DFT results

KMnPO4·H2O (Pmn21)
functional: r2SCAN+U
net moment: 0.00 μB per atom

monoclinic InCs3O3 (P21/c, no. 14)
functional: r²SCAN
net moment: 0.00 μB per atom

monoclinic CdAg2GeTe2Se2 (C2, no. 5)
functional: HSE06+D3
net moment: 0.00 μB per atom

TaBSe (R-3m)
functional: rev-vdW-DF2
net moment: 0.00 μB per atom

orthorhombic Ga3Co2Na (Cmcm, no. 63)
functional: r²SCAN
net moment: 0.00 μB per atom

monoclinic InSbSe (Pm, no. 6)
functional: r²SCAN
net moment: 0.00 μB per atom

orthorhombic Pt3Nb2 (Immm, no. 71)
functional: r²SCAN
net moment: 0.00 μB per atom

rhombohedral PtTi3C (R-3c, no. 167)
functional: r²SCAN
net moment: 0.00 μB per atom

LaRh2B2 (Fddd)
functional: r²SCAN
net moment: 0.00 μB per atom

monoclinic OsGdSr2O6 (C2/m, no. 12)
functional: r²SCAN
net moment: 0.00 μB per atom

hexagonal WSe2 (P63/mmc, no. 194)
functional: HSE06+D3
net moment: 0.00 μB per atom

hexagonal AlTa2C (P63/mmc, no. 194)
functional: LDA
net moment: 0.00 μB per atom